Calculated properties

- BaZnIn2Ge in Imm2: r2SCAN unscreened plasma energy of the conduction electrons 3.44 eV, smallest principal Drude plasma energy ħω_p 2.71 eV, lowest plasmon energy 11.18 eV, solar-weighted absorptance of an optically thick sample 42 %, daylight transmission at 10 nm thickness 16 %, hyperbolic spectral bandwidth Δ(ħω) 0.00 eV